Formula; Space group; Method; Formation energy from the elements [eV per atom]
K2MgH4; I4/mmm; r²SCAN; -0.4
Ta3VW4; P4/mmm; LDA; -0.1